W<sub>2</sub>GeSi<sub>3</sub> (space group P2/m), zinc atom occupying a germanium lattice site (Zn<sub>Ge</sub>), 1 in 4 by rev-vdW-DF2 (remark: doubtful: it includes the strain energy of another functional's geometry) => substitution energy 0.09 eV
WMoTe<sub>4</sub> (space group P-6m2), bismuth atom occupying a tungsten lattice site (Bi<sub>W</sub>), under -1.6% of biaxial strain in the (0001) plane, 1 in 4 by PET-MAD-S 1.6 (machine-learned potential) (remark: doubtful: it includes the strain energy of another functional's geometry) => substitution energy 3.01 eV
Sn2Si3Ge5 (space group Cm), In substituting for Sn (site 2 of 2), 1 in 6 by MACE-MPA-0 (machine-learned potential) => substitution energy 0.22 eV
CaCo<sub>2</sub>As<sub>2</sub> (space group I4/mmm), nickel atom occupying a cobalt lattice site (Ni<sub>Co</sub>), 1 in 10 by r2SCAN => substitution energy -0.29 eV
InGa3TeSe3 (space group P3m1), P substituting for Se (site 2 of 3), 1 in 12 by PBE+D3(BJ) => substitution energy 1.68 eV
body-centered cubic Ta, substitutional titanium atom (Ti<sub>Ta</sub>), 1 in 32 by PET-OMat-S (machine-learned potential) => substitution energy 0.18 eV
WC-type NbN, zirconium atom occupying a niobium lattice site (Zr<sub>Nb</sub>), 1 in 18 by PBEsol => substitution energy -0.26 eV
AlB2-type HfB<sub>2</sub>, nitrogen atom occupying a boron lattice site (N<sub>B</sub>), 1 in 16 by PET-OMat-S (machine-learned potential) => substitution energy 2.97 eV